Simulation summary

formula; system; theory; remark; energy of the proposed path's top above the separately adsorbed reactants [eV]
the reaction dmap* + HCOOH* → Hdmap* + HCOO* on Ni(111); Hdmap: 1-dimethylamino-2-propanol, dmap: 1-dimethylamino-2-propoxide; optB88-vdW//rev-vdW-DF2; "the same calculation in rev-vdW-DF2 missed its lab check; no saddle was found on the path"; 0.42